Simulation summary

| crystal | space group | case | theory | enthalpy of formation [eV/atom] | experiment |
|---|---|---|---|---|---|
| monoclinic bismuth(III) sulfide | P2₁/m, No. 11 | NM calculation | r2SCAN+rVV10 | -0.40 | Bi2S3 (orthorhombic, Pnma): formation enthalpy = -143.1 kJ/mol (298 K) |
| monoclinic PbFe₄O₇ | P2₁/m, No. 11 | - | DFT-HSE06 | -1.61 | - |
| monoclinic nickel sesquioxide | C2/m, No. 12 | - | r2SCAN+U | -0.94 | Ni2O3 (phase not stated): formation enthalpy = -489.5 kJ/mol |
| rhombohedral Ti₂Mo₃Al₅ | R3̄m, No. 166 | - | DFT-r2SCAN | -0.24 | - |
| Pt2TcO6 | P-31m | - | DFT-r2SCAN | -0.90 | - |
| monoclinic Cu₂RuS₃ | Pc, No. 7 | - | r2SCAN+rVV10 | -0.40 | - |
| Mg3V2O5 | R-3m | - | r2SCAN+U | -2.68 | - |
| trigonal MgNpRuO₆ | P3̄1c, No. 163 | - | DFT-r2SCAN | -2.35 | - |
| orthorhombic Sr₂MgO₂(SO₄) | Cmme, No. 67 | - | DFT-r2SCAN | -2.56 | - |
| cubic Mn₂₂CoB₆ | Fm3̄m, No. 225 | - | DFT-r2SCAN | -0.16 | - |
| triclinic LaMnFeCrN₄ | P1, No. 1 | - | DFT-r2SCAN | -0.79 | - |
| trigonal BeAlVSiO₄(PO₄) | P3, No. 143 | - | r2SCAN+U | -2.81 | - |
| monoclinic Ca₃ZrO₅ | C2/m, No. 12 | - | r2SCAN+rVV10 | -3.42 | - |
| monoclinic Bi₂MnSnS₆ | C2/m, No. 12 | - | DFT-r2SCAN | -0.57 | - |
| Ag4WTe4 | P-1 | - | r2SCAN+rVV10 | -0.06 | - |
| monoclinic Ta₃N₄ | P2₁/m, No. 11 | - | DFT-r2SCAN | -1.32 | - |